With PET-MAD-S 1.6 (machine-learned potential), we obtain for CdPo [F-43m] (remark: without LO-TO splitting) a highest optical phonon frequency at Γ of 124 1/cm.